[r2SCAN] Nb5Au [P2/m, monoclinic]: atomic volume = 18 A^3/atom
[HSE06] (0001)-oriented CrPd3Cu3 surface [P63/m, hexagonal], 8.8 Å thick (remark: not the ground state): calculated electronic band gap = 0.0 eV
[PBEsol] Y5ScCu4 [P4/mmm, tetragonal]: K0 = 67 GPa
[r2SCAN] Sr8RhAu2 [C2/m], (110) surface, 7.6 Å film: N(E) within ~0.2 eV of EF = 0.593 states/eV per atom
[PBEsol] (100)-oriented BaZn3Ga surface [I4mm, tetragonal], 6.7 Å thick: electron work function = 3.3 eV
[r²SCAN+D3(BJ)] ordered AlSCl0.5Br0.5 [Cm, monoclinic], V_Br[0] center, 36-atom simulation cell, with respect to the elemental phases: E_form = 3.4 eV
[HSE06] (101)-oriented ZrCo2Ni4 surface [I4/mmm, tetragonal], 11.0 Å thick: magnetic moment per atom = 0.8 μ_B/atom
[r2SCAN] ZrPdAs [P63/mmc, hexagonal]: lattice parameter along the a axis = 4.173 angstrom, unit cell dimension c = 14.29 angstrom
[mTASK] Rb2MnCl4 [I4/mmm, tetragonal], I_Cl center (next to 1 Mn), substituted fraction x = 1/16: net magnetic moment of the simulation cell (spin only) = 0.000 μ_B, highest spin moment of any atom = 4.673 μ_B
[HSE06] (100)-oriented ScPdCu surface [Cmcm, orthorhombic], 8.5 Å thick: calculated electronic band gap = 0.0 eV
[LDA] Si3CGe2 [P3m1, trigonal]: N(E) within ~0.4 eV of EF = 0.150 states/eV per atom
[r2SCAN] ScAg3Zn8 [P3m1, trigonal]: atomic volume = 15 A^3/atom